[r2SCAN+U with independent particles and r2SCAN+U's gap, at long wavelengths] orthorhombic La₂CuO₄: long-wave birefringence by independent particles = 0.166, long-wave refractive index by independent particles = 2.33